Calculated properties

At the DFT (r2SCAN) level, rhombohedral ordered BaGa₀.₅Al₀.₅ (R3m, No. 160) (+1.5% isotropic strain within the (0001) plane) shows a lattice constant a of 4.564 Å, a lattice constant c of 27.76 Å, a density of 3.694 g/cm³, a mean distance to the nearest neighbour of 3.099 Å, a shortest distance from Al to its first shell of neighbours of 2.635 Å and a longest distance from Al to its first shell of neighbours of 2.635 Å.